Mn3FeCo4B4 (space group Amm2)
functional: GGA-PBE
remark: doubtful: it includes the strain energy of another functional's geometry
ΔE_mix vs. Fmmm FeCoB and Fmmm MnCoB: -4.290 meV atom⁻¹